ωB97X run on BiSbSe3 (C2/m) finished: theoretical lowest direct bandgap = 5.053 eV